Calculated properties

amorphous GaZnO_x (Ga/Zn = 1/5), Zn atom (bonded to 3 O; to 4 O without the defect; 2.43 Å from the defect) at an O vacancy holding one H (charge +1; as H on metal; the missing O was bonded to 5 Zn; nearest metals Zn at 2.1 Å, Zn at 2.1 Å, Zn at 2.4 Å, Zn at 2.4 Å and Zn at 2.8 Å) / HSE06 on r2SCAN geometries (remark: such values missed their lab check; a learned potential made the glass) / nuclear quadrupole coupling constant C_Q of ⁶⁷Zn 54.0 MHz